crystal & space group & system & theory & result \\
\hline
AsLi2S4Tl & I-42m, No. 121 & - & DFT-PBEsol & elastic stiffness constant C44 11.78 GPa; Voigt-Reuss-Hill Poisson ratio ν_VRH 0.301; longitudinal sound velocity vl (polycrystalline) 3.523 km/s; polycrystalline transverse sound velocity 1.880 km/s; Debye temperature from elastic constants 224.4 K \\
Au3Ba2Ga4In & P-4m2, No. 115 & neutral gallium-on-gold antisite (Ga_Au) (5-fold site), 30-atom supercell & DFT-r2SCAN & mean radial shift ⟨Δr⟩ of the defect's first neighbours (negative if inward) -0.053 Å; maximum host-atom displacement Δr_max 0.152 Å \\